First-principles data

| formula | symmetry | system | method | remark | result | experiment |
|---|---|---|---|---|---|---|
| orthorhombic SrZrO$_3$ | Pnma, orthorhombic | - | r2SCAN | without LO-TO splitting | top optical phonon 788 cm⁻¹ | - |
| tetragonal O1 Zr1 | P4/nmm, tetragonal | - | PBEsol | - | calculated band gap 0.00 eV | - |
| rhombohedral Au1 Ga2 La1 | R-3m, rhombohedral | -1.5% isotropic strain within the (0001) plane | WC | - | calculated band gap 0.00 eV | - |
| tetragonal Lu1 Mg2 Y3 | P4/mmm, tetragonal | - | MACE-MPA-0 (machine-learned potential) | - | shear modulus (Hill average) 19.90 GPa; Young's modulus (Hill average) 50.49 GPa; elastic constant C11 58.99 GPa; elastic constant C12 18.16 GPa; elastic constant C13 33.21 GPa; elastic constant C33 40.88 GPa | - |
| cubic perovskite BaMoO$_3$ | Pm-3m, cubic | -1% axial strain in the [111] direction | HSE06 | - | calculated band gap 0.00 eV | - |
| orthorhombic Be1 Pb2 S3 | Immm, orthorhombic | - | PBEsol | - | lowest optical phonon at the zone centre (negative if imaginary) -284.6 cm⁻¹ | - |
| EuSnSeTe | R-3m | - | r2SCAN | without LO-TO splitting | top optical phonon 147 cm⁻¹ | - |
| trigonal Ga5 In1 P5 Sb1 | P3m1, trigonal | keeping the InGa$_5$As$_5$Sb lattice | r2SCAN | - | mean distance to the nearest neighbour 2.472 Å; mean distance from the P site to its 4 nearest neighbours 2.501 Å | - |
| Na2HgCl4 | Cmmm | - | PBEsol | - | energy of formation -1.35 eV per atom | - |
| monoclinic Mo2 Se6 Ti1 | C2/m, monoclinic | keeping the Zr$_2$TiSe$_6$ lattice | r2SCAN+rVV10 | - | calculated band gap 0.00 eV | - |
| MoPtNi2 | I4/mmm | - | PET-OMat-S (machine-learned potential) | - | shear modulus (Hill average) 88.92 GPa; Young's modulus (Hill average) 237.1 GPa; elastic constant C11 330.1 GPa; elastic constant C12 206.4 GPa; elastic constant C13 193.7 GPa; elastic constant C33 288.8 GPa | - |
| rhombohedral C2 Si1 Ti1 | R3m, rhombohedral | - | rSCAN | - | energy of formation -0.23 eV per atom | - |
| cubic Ba2 Nb1 O6 Ti1 | Fm-3m, cubic | - | MACE-MPA-0 (machine-learned potential) | - | shear modulus (Hill average) 87.36 GPa; Young's modulus (Hill average) 220.9 GPa; elastic constant C11 267.2 GPa; elastic constant C12 100.7 GPa; elastic constant C44 90.20 GPa; Poisson's ratio (Hill average) 0.264 | - |
| tetragonal ordered In$_{0.5}$Ga$_{0.5}$N | P-4m2, tetragonal | - | HSE06 | doubtful: it includes the strain energy of another functional's geometry | energy of mixing from GaN and InN in the F-43m structure 52.11 meV/atom | - |
| Rh2O3(II)-type In$_2$O$_3$ | - | -1.5% axial strain in the [010] direction | evGW0@PBEsol | - | calculated band gap 1.95 eV | In2O3 (Ia-3): optical gap 3.75 eV (undoped) |
| Ta2WV2C5 | P3m1 | - | HSE06 | - | calculated band gap 0.00 eV | - |
| hexagonal Bi1 F1 Te1 | P6$_3$mc, hexagonal | -1% isotropic strain within the (0001) plane | PBEsol | - | lowest optical phonon at the zone centre (negative if imaginary) 11.77 cm⁻¹; mean electronic relative permittivity 9.441; long-wavelength refractive index (mean over directions) 3.073 | - |
| orthorhombic Cu1 Ga1 S1 Te1 | I2$_1$2$_1$2$_1$, orthorhombic | - | optPBE-vdW | - | volume 23.9 Å³ per atom | - |
| WMo3Se8 | P-6m2 | -1.5% uniaxial strain along [11-20] | r2SCAN+D3(BJ) | - | mean transverse strain 0.288 % | - |
| cubic Rh1 S1 Y1 | F-43m, cubic | - | r2SCAN | - | density 6.395 g/cm³; mean distance to the nearest neighbour 2.663 Å; lattice constant a 6.149 Å; mean distance from the S site to its 4 nearest neighbours 2.663 Å | - |
| rhombohedral Co1 Lu6 O12 | R-3, rhombohedral | - | r2SCAN | - | density of states within about 0.4 eV of the Fermi level 0.420 states/eV per atom; spin polarisation near the Fermi level -46.60 %; largest spin moment on one atom 1.642 μB | - |
| trigonal Ga2 Ni3 Zn1 | P-3m1, trigonal | - | PBEsol | - | lowest optical phonon at the zone centre (negative if imaginary) 107.6 cm⁻¹; resistivity from phonons at 300 K (in the basal plane) 9.751 μΩ cm; resistivity from phonons at 300 K (along c) 9.913 μΩ cm; electron-phonon coupling constant λ 0.423; electrons' mean free path at 300 K 9.628 nm | - |
| orthorhombic Al4 Ni1 Rh1 Ru2 | Pmm2, orthorhombic | - | HSE06 | - | density of states within about 0.2 eV of the Fermi level 0.153 states/eV per atom; shear modulus (Hill average) 127.8 GPa; Young's modulus (Hill average) 318.1 GPa; Poisson's ratio (Hill average) 0.245; longitudinal speed of sound in a polycrystal 7.034 km/s; transverse speed of sound in a polycrystal 4.088 km/s | - |
| orthorhombic Ag1 Li3 Pd4 Zr4 | Imm2, orthorhombic | - | r2SCAN | - | energy of formation -0.36 eV per atom | - |
| monoclinic Ga1 S2 Sb1 | P2/c, monoclinic | - | optB88-vdW | doubtful: it includes the strain energy of another functional's geometry | energy of formation -0.49 eV per atom | - |
| monoclinic ordered RbAl$_{0.5}$Ga$_{0.5}$Si$_{0.5}$Ge$_{0.5}$ | Cm, monoclinic | - | PET-MAD-S 1.6 (machine-learned potential) | - | volume 29.9 Å³ per atom | - |
| orthorhombic Ga2 Ge1 O4 | Ama2, orthorhombic | -2% isotropic strain within the (010) plane | r2SCAN | - | static permittivity 9.5 | - |
| monoclinic As1 Ca2 I2 Mg2 P1 | P2/m, monoclinic | - | HSE06 | doubtful: the cell and its end members may not have kept one structure | energy of mixing from Ca4PAsI2 and Mg4PAsI2 in the P2/m structure -2.013 meV/atom | - |
| tetragonal B1 La1 Pt3 | P4mm, tetragonal | - | r2SCAN | - | resistivity times mean free path, ρλ (along c) 32.31 10⁻¹⁶ Ω m² | - |
| ZrCu2Ga | Fm-3m | -0.75% uniaxial strain along [111] | optB88-vdW | - | density of states within about 0.2 eV of the Fermi level 0.307 states/eV per atom; mean Fermi velocity 7.283 10⁵ m/s; energy relative to the unstrained cell 0.494 meV/atom; uniaxial stress, positive in tension -1.482 GPa | - |
| tetragonal Hf1 In2 Zn3 | P4/mmm, tetragonal | - | PET-OMAD-S (machine-learned potential) | without LO-TO splitting | top optical phonon 146 cm⁻¹ | - |
| rhombohedral Nb1 Se6 Ta2 W1 | R3, rhombohedral | - | PET-OMAD-S (machine-learned potential) | doubtful: the cell is unstable against strain in DFT | shear modulus (Hill average) 61.15 GPa; Young's modulus (Hill average) 157.1 GPa; elastic constant C11 158.5 GPa; elastic constant C12 80.57 GPa; elastic constant C13 103.9 GPa; elastic constant C33 233.4 GPa | - |